Computed values

tetragonal HoPS₄ (holmium thiophosphate) (I4₁/acd, No. 142) | r2SCAN+rVV10 | D_calc: 4.05 g/cc | E_hull (compound itself excluded from the hull): -90 meV atom⁻¹